First-principles data

wurtzite gallium mononitride (space group #186), Mn atom occupying a Ga lattice site complexed with a Ca atom occupying a Ga lattice site (MnGa–CaGa), charge -1, spin 2, about Cs symmetry, nucleus: Mn with 4 N at 1.87 to 2.04 Å, part of the defect and with the most spin by PBEsol on HSE06 geometries (remark: transition-metal guests' couplings missed their lab check; the orbital term is left out, and may be large) -> A_iso(⁵⁵Mn) -81.6 MHz, ⁵⁵Mn dipolar HFC constant (A∥ − A_iso)/2 16.8 MHz